{"compound": "CoAu3Sn4", "space_group": "P-3m1", "method": "r²SCAN", "density of states within about 0.2 eV of the Fermi level [states/eV per atom]": 0.405}
{"compound": "AuBGeS4", "space_group": "I-4", "system": "in the unit cell of AgBGeS4", "method": "HSE06", "computed band gap [eV]": 2.10}
{"compound": "Hf3FeCo2", "space_group": "P-3m1", "method": "MACE-MPA-0 (machine-learned potential)", "elastic constant C44 [GPa]": 63.29, "Poisson's ratio (Hill average)": 0.307, "longitudinal speed of sound in a polycrystal [km/s]": 4.235, "transverse speed of sound in a polycrystal [km/s]": 2.236, "elastic Debye temperature [K]": 298.1}
{"compound": "ordered Cd0.2Hg0.6Mg0.2Se", "space_group": "Imm2", "method": "LDA", "computed band gap [eV]": 0.00}